DFT results

When Ag$_4$BaTe$_3$ (silver barium telluride) in P4/mmm, no. 123 (element: Ba) is calculated with PET-MAD, harmonic (on a structure that the potential relaxed and DFT didn't), the lowest zone-center optical phonon frequency (MLIP, imaginary shown as negative) is 31 cm^-1, the MLIP highest zone-center phonon frequency without the non-analytical correction is 134 cm^-1, the lowest cell-doubling zone-boundary phonon frequency (MLIP, imaginary modes shown as negative) is 17 cm^-1, the frequency of the most unstable phonon mode with a machine-learned interatomic potential (negative, or 0 if all modes are stable) is 0 cm^-1, the maximum phonon frequency (machine-learning potential) is 137 cm^-1 and the first moment of the normalised phonon DOS from a machine-learned potential is 75 cm^-1. When LiBaSb (lithium barium antimonide) in P6$_3$/mmc, no. 194 (element: Sb) is calculated with a learned potential, harmonic, on a structure that the potential relaxed and DFT didn't, the lowest zone-center optical phonon frequency (MLIP, imaginary shown as negative) is 68 cm^-1, the MLIP highest zone-center phonon frequency without the non-analytical correction is 336 cm^-1, the lowest cell-doubling zone-boundary phonon frequency (MLIP, imaginary modes shown as negative) is 34 cm^-1, the frequency of the most unstable phonon mode with a machine-learned interatomic potential (negative, or 0 if all modes are stable) is 0 cm^-1, the maximum phonon frequency (machine-learning potential) is 351 cm^-1 and the first moment of the normalised phonon DOS from a machine-learned potential is 154 cm^-1.